Calculated properties

Q: What does r2SCAN+rVV10 give for the added Mo atom (originally bonded to 4 Mo) carrying 3 HCOO on (110) surface of molybdenum with one adatom (1.75 nm^2 surface supercell) (remark: a state may be metastable)?
A: The N_b(Mo–surface), remaining is 4.